Computed values

Task: estimate the DFT-r2SCAN result for Gd7TmGa8O24 in Cm (remark: 4f moments left out; the magnetic order is undecided).
Answer: maximum local magnetic moment 6.86 μB, J_s 0.18 T and energetic preference for ferromagnetism over the lowest-lying alternative ordering -2 meV per magnetic atom